DFT results

| Crystal | Space group | Theory | Result |
|---|---|---|---|
| monoclinic yttrium indium silicide (Y2In3Si2) | C2/m, #12 | r²SCAN | ρλ along the worst axis 25.0 ×10⁻¹⁶ Ω m² |
| Na4LaNp3Se8 | R-3m | r2SCAN+rVV10 | E_f -1.80 eV per atom |
| tetragonal ZrMnAu4 intermetallic | P4/mmm, #123 | r²SCAN | real part ε_1 of the complex permittivity for 633 nm light 2.8; absorptive part ε_2 of the complex permittivity for 633 nm light 17 |
| monoclinic ZrTiNb intermetallic | C2/m, #12 | r²SCAN | mean net atomic charge of Zr from Bader analysis 0.65 e; mean net atomic charge of Ti from Bader analysis 0.54 e; mean net atomic charge of Nb from Bader analysis -1.18 e |
| hexagonal iron germanide (Fe2Ge) | P-62m, #189 | r²SCAN | Bader volume averaged over Fe sites 11.5 Å3; Bader volume averaged over Ge sites 14.6 Å3 |
| monoclinic manganese palladium telluride (MnPd4Te) | C2/m, #12 | r²SCAN | minimum Pd–Te interatomic distance 2.76 Å; minimum Mn–Pd interatomic distance 2.77 Å |
| monoclinic scandium ruthenium silicide (Sc2RuSi2) | C2/m, #12 | r²SCAN | bulk modulus K 129 GPa |
| tetragonal BaIn6 intermetallic | P4/nbm, #125 | r²SCAN | Im ε_inter at ħω = 3 eV 14; Im ε_inter at ħω = 5 eV 3.2 |
| Cs2TlCoF6 | Immm | r2SCAN+U shifted to the HSE06 gap | refractive index n_a at 589 nm 1.76; refractive index at 589 nm for light polarized along b 1.76; n_c(589 nm) 1.77 |
| orthorhombic rubidium aluminum bromide (RbAlBr4) | Pnma, #62 | r2SCAN+rVV10 | energy above hull (E_hull) 0.0 meV/atom; atomisation energy per atom 3.33 eV per atom; ρ_calc 3.45 g/cc |
| Ni14SiP | P4/mmm | r²SCAN | computed bandgap 0.00 eV |
| hexagonal Sr8ON3 | P6_3mc, #186 | r2SCAN+rVV10 | E_f -0.95 eV per atom |
| orthorhombic molybdenum manganese phosphide (MoMnP) | Pnma, #62 | r²SCAN | second-order elastic constant C44 115 GPa; second-order elastic constant C55 108 GPa; second-order elastic constant C66 156 GPa |
| tetragonal RaPtCm2O5 | P4/mbm, #127 | r²SCAN | minimum Pt–O interatomic distance 2.02 Å; minimum Cm–O interatomic distance 2.31 Å; minimum Ra–O interatomic distance 2.99 Å |
| orthorhombic barium tungsten phosphide (Ba3WP4) | Pbca, #61 | r2SCAN+rVV10 | minimum W–P interatomic distance 2.26 Å; minimum Ba–P interatomic distance 3.06 Å |
| cubic Zn7Ga intermetallic | Fm-3m, #225 | r²SCAN | Drude plasma energy ħΩ_p 11.24 eV; r.m.s. Fermi speed 15.9 ×10⁵ m/s; λ × ρ_0 6.27 ×10⁻¹⁶ Ω m² |